Crystal, Space group, Case, Method, Remark, Result
reaction Ti(CH3)2Cp2* → Ti(CH3)Cp2* + CH3* on Si-terminated C54-TiSi2(111) precovered with 8.8 Si per nm², -, supercell area of 1.82 nm², harmonic transition-state theory on r2SCAN+rVV10//rev-vdW-DF2, "the same calculation in rev-vdW-DF2 missed its lab check on clean surfaces' barriers; a pose with a barely broken bond is lower; an adsorbed state may be short-lived; the search may have missed a lower arrangement of the layer; may be too fast, as any rise to the separated fragments isn't counted", log10 of the forward rate constant in s⁻¹ at 200 °C 12.2; log10 of the forward rate constant in s⁻¹ at 300 °C 12.2; log10 of the forward rate constant in s⁻¹ at 400 °C 12.1
"Gd-doped, O-deficient tetragonal ZrO2 (P42/nmc) with Gd on 6.25% of cation sites and compensating vacancies on 1.56% of O sites", -, "polar-phase (111) in-plane lattice, ε_∥ = -1%, this phase in its lowest-energy epitaxial orientation, single quasirandom Zr30Gd2O63 supercell", r2SCAN+rVV10, -, calculated density 6.256 g cm⁻³; effective IR-active phonon frequency 223 cm-1
"La-doped m-HfO2 (P21/c), 6.25 cat% La, with 1.56% compensating O vacancies", -, "polar-phase (001) in-plane lattice, ε_∥ = +1%, this phase in its lowest-energy epitaxial orientation, single quasirandom Hf30La2O63 supercell", r2SCAN+rVV10, -, monoclinic cell angle 98.5 deg; cell volume per cation 34.98 Å^3; mean of the two in-plane normal stresses (positive in tension) 3.3 GPa
alpha-quartz SiO2, P3221, "interstitial Cu, charge 0, spin 1/2, about C2 symmetry, nucleus: Cu with 2 O at 2.15 to 2.16 Å and 1 Si at 2.33 Å, part of the defect and with the most spin", HSE06 hybrid DFT, this charge is never the stable one, atomic spin population (Voronoi partitioning) 0.354 electrons; PAW-sphere s spin population of the atom 0.143 electrons; integrated p spin density inside the atomic PAW sphere 0.022 electrons; d-orbital spin population in the atom's PAW sphere -0.050 electrons
zinc blende boron nitride, -, "H_i defect, q = -1, without phonon-carrier scattering", r2SCAN + T-matrix and Boltzmann transport, this method missed its lab check on dopants that give free carriers; the defect's scattering is probably a little low, κ_L at 300 K with 1 × 10¹⁷ defects/cm³ 813 W/m-K; phonon thermal conductivity at 300 K and a defect density of 1 × 10¹⁸ cm⁻³ 799 W/m-K; phonon thermal conductivity at 300 K and a defect density of 1 × 10¹⁹ cm⁻³ 699 W/m-K; lattice thermal conductivity at 300 K for a defect concentration of 1 × 10²⁰ cm⁻³ 424 W/m-K; 300 K lattice thermal conductivity at a defect density of 1E21 cm-3 193 W/m-K
MoSi2 (molybdenum disilicide), I4/mmm, Ta_Si defect, r2SCAN meta-GGA, not checked against measurements, "formation energy relative to the most stable Ta site in the extreme Mo-rich limit, where a native defect has zero formation energy 0.00 eV; formation energy relative to the most stable Ta site in the extreme Si-rich limit, where a native defect has zero formation energy 7.20 eV; formation energy relative to the most stable Ta site, at the midpoint of the chemical potential range 2.78 eV"
Ga2O3 in the amorphous phase, -, "interstitial H (charge 0; as H on metal; nearest metals Ga at 1.8 Å, Ga at 2.5 Å, Ga at 2.5 Å, Ga at 2.8 Å and Ga at 3.0 Å)", HSE06 on r2SCAN geometries, not checked against measurements; a learned potential made the glass; this form is never the stable one in HSE06, "square root of the second central moment of the full EPR spectrum due to In, Ga and H hyperfine interactions 18.9 mT; square root of the second central moment of the full EPR spectrum due to In, Ga and H hyperfine interactions without the nucleus contributing most 9.0 mT; spin participation number divided by the number of atoms in the cell (N ≈ 180) 0.019"
melt-quenched amorphous InGaZnO4 (quench rate 270 K/ps), -, "O atom (bonded to 3 Zn; 3.39 Å from the defect) at an O vacancy holding two H (charge 0; as two H on metals; the missing O was bonded to 2 Ga and 1 Zn; nearest metals Zn at 1.8 Å, Ga at 2.0 Å, Ga at 2.2 Å, In at 3.6 Å and Zn at 3.7 Å)", r2SCAN meta-GGA, not checked against measurements; a learned potential made the glass; includes a lasting rearrangement of the glass; with the core hole its sign may differ, "initial-state O 1s core-level binding energy shift relative to the O average in the defect-free film -0.56 eV; O 1s binding energy shift without final-state effects, relative to the same atom in the absence of the defect -0.21 eV"